{"compound": "chalcopyrite ZnSnP2", "space_group": "I-42d", "method": "r²SCAN+rVV10", "lattice thermal conductivity along the most conductive direction at 300 K (BTE, r2SCAN) [W/m·K]": 41.13}